Computed values

## Ta3Ru in Fm-3m, cubic, Fe replacing Ru, 1 of 8 replaced
r2SCAN+rVV10 results
substitutional energy: 1.57 eV

## Mg2SnGeN4 in Pmn21, orthorhombic, Au replacing Mg, 1 of 8 replaced
PBEsol results
total magnetization of the cell: 1 μ_B
highest spin moment of any atom: 0.240 μ_B

## orthorhombic calcium titanate in Pnma, orthorhombic, As replacing O (5-fold site), 1 of 24 replaced
r2SCAN results
a: 5.648 Å
length of lattice vector b: 7.590 Å
lattice constant c: 5.517 Å
average of the 2 shortest interatomic distances from the doping site: 2.366 Å
relative change in volume per atom: 6.060 %

## Ta3Mo2 in I4/mmm, tetragonal, Mn replacing Mo, 1 of 10 replaced
LDA results
DOS within ~0.4 eV of EF: 0.832 states/eV per atom